Computed values

Crystal; Symmetry; Case; Method; Remark; Result
wurtzite GaN; -; Ir_i, spin-polarized, total moment 0 μB at charge state +3 and 1 μB at charge state +2, not the lowest-energy structure but a metastable one at charge state +2; DD-r²SCAN; "one charge is never the lowest (negative U); the carrier changes its orbital on the way; such barriers missed their lab check, and real ones can be far lower"; "activation barrier for capture of an electron at charge +3, Marcus model 0.14 eV; classical hole-capture energy barrier from the crossing of the configuration-coordinate curves, initial charge +2 0.12 eV; Marcus hole-capture barrier, q = +2 0.12 eV"
bixbyite In2O3; Ia-3; Cu_In, on In bonded to 6 O at 2.19 Å on average, magnetization 2 μB per cell at charge 0 and 1 μB per cell at charge -1, not the lowest-energy form at charge 0; DD-r²SCAN; such barriers missed their lab check, and real ones can be far lower; activation barrier for capture of an electron at charge 0, Marcus model 0.12 eV
diamond cubic Si; Fd-3m; C on Si's site next to a vacancy of Si, net spin 0 μB at charge 0 and 1 μB at charge -1; DD-r²SCAN; "the spin is unsure; may be a broken-symmetry spin state; such barriers missed their lab check, and real ones can be far lower"; "activation barrier for capture of an electron at charge 0, Marcus model 0.40 eV; Marcus hole-capture barrier, q = -1 0.58 eV"
4H-SiC; P6_3mc; O_C, C(h) site, total magnetization 0 μ_B (q = +2) and 1 μ_B (q = +1); DFT-HSE06; "other motions may carry the capture; the carrier moves to other atoms on the way, and a lower barrier may exist; such barriers missed their lab check, and real ones can be far lower"; activation barrier for capture of an electron at charge +2, Marcus model 0.10 eV
beta-Si3N4; P6_3/m; Ge_Si-V_N, on N bonded to 3 Si at 1.73 Å on average, magnetization 0 μB per cell at charge +1 and 1 μB per cell at charge 0, not the lowest-energy form at charge +1; DFT-HSE06; such barriers missed their lab check, and real ones can be far lower; "activation barrier for capture of an electron at charge +1, Marcus model 1.16 eV; classical hole-capture energy barrier from the crossing of the configuration-coordinate curves, initial charge 0 0.80 eV; Marcus hole-capture barrier, q = 0 0.61 eV"
HfO2; Pca2_1; Lu_Hf, N↑ − N↓ equivalent to 2 μB at q = +1 and 1 μB at q = 0; HISS; "the same atoms are lower as another defect; the carrier changes its orbital on the way; such barriers missed their lab check, and real ones can be far lower"; Marcus hole-capture barrier, q = 0 0.03 eV
cubic diamond (C); -; Al_C, N↑ − N↓ equivalent to 1 μB at q = 0 and 0 μB at q = -1; DFT-r2SCAN; "the carrier changes its orbital on the way; such barriers missed their lab check, and real ones can be far lower"; Marcus hole-capture barrier, q = -1 0.90 eV
alpha-Al2O3; -; Rh_Al, N↑ − N↓ equivalent to 0 μB at q = 0 and 1 μB at q = -1; HISS; "the carrier changes its orbital on the way; such barriers missed their lab check, and real ones can be far lower"; activation barrier for capture of an electron at charge 0, Marcus model 0.56 eV